DFT results

Task: estimate the HISS result for interstitial O near the interface of amorphous SiO2 on amorphous InGaZnO4 (5.7 Å into the amorphous InGaZnO4 from interface 1, bonded to 1 In + 1 O + 1 Zn at charge +2, bonded to 2 Ga + 1 In + 1 Zn at charge -2, Fermi level at the VBM of amorphous InGaZnO4, against O2 molecules) (remark: one site in one model; the defect moves or rebonds away from this site; not checked against measurements).
Answer: formation energy, charge state 0 1.27 eV and formation energy, charge state -1 4.34 eV

Task: estimate the r2SCAN on PBEsol geometries result for amorphous Co35Ta65 (melt-quenched, begun with parallel moments) (remark: this functional tends to overestimate metals' moments; a learned potential made the glass).
Answer: mean site moment size 0.12 μB and maximum atomic magnetic moment magnitude 1.15 μB

Task: estimate the RPBE result for niobium diffusing through bulk molybdenum (remark: the same calculation in r2SCAN missed its lab check).
Answer: E$_{m}$ of the Nb–vacancy complex on Mo sites 1.24 eV

Q: What does DFT-r2SCAN give for Mn hopping between interstitial positions in ZrSi$_{2}$ (space group No. 63) (c < a < b setting)?
A: The QTAIM charge of Mn in the ground-state configuration is -0.67 e, the magnetic moment of Mn in the lowest-energy state is 0 μB, the ΔV$_{rel}$ (ground state) is 10.5 Å³ and the closest Mn-Si contact in the lowest-energy structure is 2.21 Å.